When HfTaSeTe3 (No. 6) is calculated with HISS, the density of states within about 0.2 eV of the Fermi level is 0.344 states/eV per atom. When La3Ni2O6 (I4/mmm) (at 2 GPa) is calculated with PBEsol+DMFT, the largest lasting moment of a d shell in the paramagnet is 1.390 μB and the largest instantaneous moment of a d shell is 1.603 μB.